DFT results

TiNiSi2 (Pmn21), (100) surface, 3.8 Å film / DFT (LDA) (remark: doubtful: it includes the strain energy of another functional's geometry) / surface formation energy: 1.8 J/m2
ordered Sn0.5Ge0.5N (Ima2), (010) surface plane, 11.7 Å film / DFT (PBE) / electron affinity (EA): 3.8 eV
zirconium(IV) oxide (ZrO2) (P4_2/nmc), (100) surface plane, 3.6 Å film / DFT (PBE) (remark: doubtful: it includes the strain energy of another functional's geometry) / surface formation energy: 0.8 J/m2 [experiment: ZrO2 (tetragonal, P42/nmc): mean surface energy = 0.9 J/m² (nanostructure, surface enthalpy, nanocrystalline samples, area from XRD crystallite size, oxide melt solution calorimetry)]
Ir-Cu-Al compound IrCuAl4 (I422), (100) surface plane, 6.1 Å film / MACE-MPA-0 (machine-learned potential) / surface formation energy: 1.5 J/m2